With HSE06 hybrid DFT, we obtain for Au2AgInSb (space group No. 156) a theoretical band gap of 0.0 eV.

With HSE12, we obtain for a (010) film of SrSn2Se3 (~11 Å thick, indexed on the ordered crystal's axes) a theoretical smallest direct gap of 1.547 eV.

Calculations on substitutional Te on the Cl site in Cs2TaClBr5 (space group No. 107) (substituted fraction x = 1/4) with HSE06 hybrid DFT (remark: doubtful: it includes the strain energy of another functional's geometry) yield a substitution energy of 1.2 eV.

With r2SCAN meta-GGA, we obtain for LiZnCdGaSe4 (space group No. 82) a transverse speed of sound in a polycrystal of 2.069 km/s and an elastic Debye temperature of 237.4 K.

With r2SCAN-L, we obtain for the Ra2GeO4 (001) surface (space group No. 139) (slab thickness = 6.7 Å) (remark: doubtful: it includes the strain energy of another functional's geometry) a surface energy of 0.3 J/m².

Calculations on Y3PdCu2 (space group No. 123) with r2SCAN+SOC yield a density of states within about 0.4 eV of the Fermi level of 0.663 states/eV per atom.

Calculations on CaBiSbO4 (space group No. 12) with GGA-PBEsol (remark: doubtful) yield a hole mass (harmonic mean over directions) of 2.859 m_e.

With DD-RSH-CAM, we obtain for RbYIn2Cl6 (space group No. 146) a theoretical widest gap near the Fermi level of 5.453 eV and a theoretical gap between filled and empty levels of 5.453 eV.

With r2SCAN meta-GGA, we obtain for the HfGe (001) surface (space group No. 63) (slab thickness = 9.6 Å) a density of states within about 0.2 eV of the Fermi level of 0.262 states/eV per atom.

Calculations on Hf2ZrCN2 (space group C2/m) with OFR2 yield a density of states within about 0.4 eV of the Fermi level of 0.260 states/eV per atom.

Calculations on ordered Ta0.5Nb0.5CrMo4 (space group No. 12) with DFT-LDA (remark: doubtful: it includes the strain energy of another functional's geometry) yield an energy of mixing from NbCrMo4 and TaCrMo4 in the Cmmm structure of -0.093 meV/atom.

Calculations on a neutral Mg antisite on the Se site in a sheet of CaMgP2Se6 (30-atom host supercell) with HSE06 hybrid DFT yield a theoretical widest gap near the Fermi level of 1.783 eV and a theoretical gap between filled and empty levels of 1.783 eV.

With BEEF-vdW, we obtain for the (101) surface of W4Ir5Zn (space group P4/mmm) (11.0 Å film) a density of states within about 0.2 eV of the Fermi level of 0.742 states/eV per atom.

With GGA-PBEsol, we obtain for Pt2CuIn (space group No. 139) a density of states within about 0.4 eV of the Fermi level of 0.298 states/eV per atom.

With TM, we obtain for GaAl2In3P3Sb3 (space group No. 25) an energy of mixing from GaAl5P3Sb3 and GaIn5P3Sb3 in the Pmm2 structure of 1.789 meV/atom.

Calculations on substitutional Te on the S site (site 7 of 8) in HfNbSn2S8 (space group No. 156) (substituted fraction x = 1/24) with optB88-vdW (remark: doubtful: the cells may differ in a second way, such as a distortion that only some of them made, so their differences needn't come from the stated change) yield a density of states within about 0.4 eV of the Fermi level of 0.232 states/eV per atom.

Calculations on CuNi2GeO6 (space group R3) with GGA-PBEsol (remark: doubtful) yield a formation energy of -1.0 eV per atom.

With GGA-PBEsol, we obtain for TiNb2As (space group No. 82) a lowest optical phonon at the zone centre (negative if imaginary) of 54.16 cm⁻¹.

Calculations on BaIr4In6 (space group No. 121) with PET-MAD-S 1.6 (machine-learned potential) yield a volume of 23 Å³ per atom.

Calculations on the Mg2ScZn (110) surface (space group No. 99) (slab thickness = 17.8 Å) with GGA-PBEsol yield a surface energy of 1.0 J/m².

With MS-PBEl, we obtain for the (11-20) surface of Na2CdSTe (space group P3m1) (9.1 Å film) (remark: doubtful: it includes the strain energy of another functional's geometry) a surface energy of 0.3 J/m².

Calculations on the RhCoZnAl (110) surface (space group No. 216) (slab thickness = 6.2 Å) with GGA-PBEsol yield a largest spin moment on one atom of 0.712 μB.

With r2SCAN-L, we obtain for the MgPtCuIn (110) surface (space group No. 216) (slab thickness = 11.2 Å) a density of states within about 0.2 eV of the Fermi level of 0.361 states/eV per atom.

Calculations on NbV4Pt5 (space group No. 123) with r2SCAN meta-GGA yield a lattice constant a of 2.708 Å, a lattice constant c of 19.69 Å, a density of 14.63 g/cm³, a mean distance to the nearest neighbour of 2.704 Å and a shortest distance between two atoms of 2.698 Å.